Simulation summary

Compound & Symmetry & System & Theory & Remark & Result \\
\hline
bare Mo(110) versus amorphous Si3N4 with 4.3 NH2 and 4.3 NH per nm² & - & initial uptake of Mo(CO)6 after the inhibitor butyl(dimethylamino)dimethylsilane (100 Pa; a layer with a one-molecule gap in each cell wherever it stays), precursor at 10 Pa & transition-state theory on rev-vdW-DF2//r2SCAN+rVV10 (no better than guessing on published processes) & this method missed its lab check on sticking probabilities; first steps on ideal surfaces, not a film's selectivity; one patch of a glass that a learned potential made; the slab has a lower form; this approach missed its lab check on selectivity; uptake on Mo(110) may be too high & log10 of the uptake rate ratio of Mo(110) to Si$_{3}$N$_{4}$ at 150 °C 13.2; log10 of the uptake rate ratio of Mo(110) to Si$_{3}$N$_{4}$ at 250 °C 11.5; log10 of the uptake rate ratio of Mo(110) to Si$_{3}$N$_{4}$ at 350 °C 10.3 \\
atomic F on the stepped Mo(321) surface & - & the most weakly bound atom of an adsorbed layer of 5.4 F atoms/nm² (3 per cell), with the others left on the surface, most stable site & rev-vdW-DF2 & - & Δz of F from the topmost clean-surface atoms (positive outward) 1.70 angstrom; minimum F–Mo interatomic distance 2.07 angstrom; nearest-neighbor F–F distance between this atom and the rest of the layer 2.73 angstrom; atoms-in-molecules (AIM) charge of fluorine -0.66 e \\
α-cristobalite SiO$_{2}$(101) slab terminated by 4.9 single Si–OH groups per nm² of surface & - & etch step (*O)2(*S)SiF + HF(g) + HF(g) → (*O)2SiF2 + *SH + HF(g) (HF breaking the Si-S back bond, with a second HF as the proton's relay; S in place of one of the site's O neighbours), 1.63 nm² cell & r2SCAN+rVV10 & - & r(Si–F) (newly formed bond, product) 1.57 angstrom; r(S–H) (newly formed bond, product) 1.34 angstrom \\
otherwise H-terminated Si(111) & - & reaction SiHCl3(g) → SiHCl2* + Cl* (dissociative adsorption) at two neighbouring top atoms (bare Si and bare Si), 1.15 nm² cell & r2SCAN+rVV10 & this method missed its lab check on barriers & activation energy from the adsorbed state 0.33 eV; transition-state energy relative to the separated reactants 0.00 eV; activation energy of the reverse reaction 2.53 eV; energetic span of the reaction path (largest rise from any state to a later one) 0.33 eV \\
single N-for-O substitution in an amorphous oxide with cation composition In:Ga:Zn = 3:2:1 & - & at an O site originally bonded to Ga at 1.84 Å, In at 2.08 Å, In at 2.11 Å & DFT-r2SCAN & a learned potential made the glass; not checked against measurements, and a related check on crystals missed; one site in one model & (+/−) transition level above the valence band 1.14 eV \\
NH$_{2}$/NH-terminated a-Si$_{3}$N$_{4}$ after NH$_{2}$ → Cl exchange at 1.7 sites/nm² (rearranged structure) & - & 1.16 nm² cell & r2SCAN+rVV10 & one patch of a glass that a learned potential made & change in the vacuum level from the unmodified surface, with potentials aligned deep in the slab 0.55 eV \\
orthorhombic NiSi (nickel monosilicide) & Pnma, #62 & unsupported (100) film with a thickness of 0.77 nm, made, 12 atomic layers, both faces Si-terminated and cut 0.87 Å above the next Ni layer, with 5.4 N atoms/nm² adsorbed in an ordered layer on the top face & RPBE on rescaled r2SCAN geometries & not checked against measurements; partly reconstructed from the ideal cut & adsorption energy per N atom relative to ½ N$_{2}$ (negative = bound, no ZPE) 0.16 eV \\
amorphous In-Zn oxide (In:Zn = 1:3) & - & O atom (bonded to 1 In and 3 Zn; 3.63 Å from the defect) at an O vacancy (charge +2; the missing O was bonded to 1 In and 4 Zn; nearest metals Zn at 2.0 Å, Zn at 2.0 Å, In at 2.3 Å, Zn at 2.8 Å and Zn at 2.9 Å) & DFT-r2SCAN & not checked against measurements; a learned potential made the glass; without the cell's charged background, about 0.2 eV higher per unit of positive charge; with the core hole its sign may differ & initial-state O 1s core-level binding energy shift relative to the O average in the defect-free film -0.16 eV; initial-state oxygen 1s core-electron binding energy minus that of the same atom without the defect -0.09 eV \\